Simulation summary

tetragonal LaSc2In (space group P4/mmm) | MACE-MPA-0 (machine-learned potential) | Voigt–Reuss–Hill shear modulus 22.48 GPa | Young's modulus E in the Hill approximation 57.48 GPa | C11 72.95 GPa | C12 25.93 GPa | C13 39.19 GPa | C33 43.39 GPa
LiTlC (space group F-43m) | HSE06 | calculated band-gap energy 0.0 eV
hexagonal CaNi (space group P63/mmc) | PBEsol (remark: doubtful) | lowest zone-centre optic mode frequency (negative when imaginary) 49.22 cm^-1
CaAgSCl (space group R-3m) | r²SCAN+D3(BJ) | directionally averaged hole effective mass (harmonic mean) 1.038 mₑ
orthorhombic Nb2VAlN2 (space group Imm2) | PBEsol+DMFT | largest local d moment surviving at long times in the paramagnet 0.458 Bohr magnetons | largest instantaneous d-shell magnetic moment 1.898 Bohr magnetons | quasiparticle mass enhancement 1.307
monoclinic Sc6P3TeSe2 (space group C2/m) | vdW-DF3-opt1 | N(E) within ~0.4 eV of EF 0.408 states/eV per atom
rhombohedral Ti3Mo3AgCu (space group R3) | HSE06 | N(E) within ~0.2 eV of EF 0.775 states/eV per atom
tetragonal Sc3Ru2Tl (space group P4/mmm), at the lattice parameters of Sc3Ru2Al | PBEsol | N(E) within ~0.2 eV of EF 0.412 states/eV per atom
tetragonal Ti4IrZn (space group P4/mmm) | r2SCAN | formation energy from the elements -0.5 eV atom⁻¹
trigonal HfSn2C3 (space group P3m1) | PBEsol | θD from the mean sound velocity 378.8 K
AuRhCu2 (space group P4/mmm) | vdW-DF-cx | formation energy from the elements 0.1 eV atom⁻¹
tetragonal Ir2PtNi (space group I-4m2) | HSE06 | atomic volume 13 A^3/atom
tetragonal BaNiSn2Ge (space group I4mm), at the lattice parameters of SrNiSn2Ge | HSE06 | calculated band-gap energy 0.0 eV
tetragonal In2SnPb (space group I-4m2), -1% [010] uniaxial strain | PBEsol | atomic volume 27 A^3/atom
cubic MgZnIn (space group F-43m), at the lattice parameters of MgAuIn | LDA (remark: without LO-TO splitting) | maximum zone-center phonon frequency (no LO-TO splitting) 195 cm^-1
orthorhombic AgAl (space group Amm2) | r2SCAN | unit-cell parameter a 2.910 Å | lattice parameter b 11.13 Å | cell length c 6.611 Å | density ρ 6.274 g/cm^3 | mean NN distance 2.645 Å
orthorhombic Nb3V2Cr (space group Cmmm) | PET-OMat-S (machine-learned potential) | θD from the mean sound velocity 186.2 K
hexagonal ScAgO2 (space group P63/mmc), +1% isotropic strain within the (0001) plane | PBEsol | directionally averaged hole effective mass (harmonic mean) 1.685 mₑ | strain-induced change in total energy 1.714 meV/atom | mean biaxial stress (tension positive) 2.265 GPa
trigonal Sc2Au3Zn (space group P-3m1) | r2SCAN | N(E) within ~0.2 eV of EF 0.548 states/eV per atom | polarization-averaged intraband plasma energy 5.613 eV | ħω_p,ab 5.510 eV | unscreened plasma frequency along c 5.813 eV | ρ0λ averaged over transport directions 10.26 10⁻¹⁶ Ω m² | ρλ figure of merit for basal-plane transport 10.49 10⁻¹⁶ Ω m²
cubic BaSrNb2O6 (space group Fm-3m) | HSE06 | N(E) within ~0.4 eV of EF 0.209 states/eV per atom | Voigt–Reuss–Hill shear modulus 96.16 GPa | Young's modulus E in the Hill approximation 247.4 GPa | highest phonon frequency at q = 0 for the cell used in the calculation 725.6 cm^-1 | isotropic Poisson ratio (VRH) 0.286 | polycrystalline longitudinal elastic wave velocity vl 7.125 km s⁻¹
tetragonal LaNiRuSn2 (space group I-4m2) | r²SCAN+rVV10 | formation energy from the elements -0.4 eV atom⁻¹
NaRhSSe (space group R3m) | r2SCAN | formation energy from the elements -0.9 eV atom⁻¹
triclinic AgPbAsO4 (space group P-1) | r2SCAN (remark: doubtful) | conduction-band effective mass 0.76 mₑ
rutile GeO2 (space group P42/mnm), under +1.5% shear between [001] and [110] | HSE12s | lowest zone-centre optic mode frequency (negative when imaginary) 181.5 cm^-1
Pt2IBr3 (space group P1), -2% biaxial strain in the (001) plane | r2SCAN | strain-induced change in total energy 1.482 meV/atom | mean biaxial stress (tension positive) -0.406 GPa
trigonal TaNb2TiN4 (space group P3m1) | N12 (remark: doubtful: it includes the strain energy of another functional's geometry) | formation energy from the elements -1.2 eV atom⁻¹
trigonal Pb5SnS5Te (space group P3m1), -1% isotropic strain within the (11-20) plane | r²SCAN+rVV10 (remark: without LO-TO splitting) | maximum zone-center phonon frequency (no LO-TO splitting) 246 cm^-1
orthorhombic InLa2 (space group Cmcm) | HSEsol | atomic volume 33 A^3/atom
trigonal Cd2HgZnS4 (space group P3m1) | AM05 | atomic volume 24 A^3/atom
cubic CaSc2O4 (space group Fd-3m) | r²SCAN+D3(BJ) | static relative permittivity 16
tetragonal TaW2Ga (space group P4/mmm) | HSE06 | atomic volume 16 A^3/atom
tetragonal ZrNbAs (space group I4/mmm), -0.8% isotropic strain within the (001) plane | PET-OMAD-S (machine-learned potential) | atomic volume 18 A^3/atom